{"compound": "amorphous InGaZnO4", "system": "Zn atom (bonded to 5 O; 2.80 Å from the defect) at interstitial H (charge +1; as a hydroxyl; nearest metals Ga at 2.4 Å, Zn at 2.5 Å, Zn at 2.7 Å, Zn at 2.8 Å and Ga at 2.9 Å)", "method": "LAK on r²SCAN geometries", "remark": "such values missed their lab check; a learned potential made the glass; includes a lasting rearrangement of the glass", "nuclear quadrupole coupling constant C_Q of ⁶⁷Zn [MHz]": -32.5}
{"compound": "amorphous multicomponent oxide with In, Ga and Zn cations in a mole ratio of 3:1:2", "system": "Zn atom (bonded to 4 O at 1.91 to 2.05 Å), defect-free, quenched sample 4", "method": "HSE06 on r²SCAN geometries", "remark": "such values missed their lab check; a learned potential made the glass", "nuclear quadrupole coupling constant C_Q of ⁶⁷Zn [MHz]": -18.8}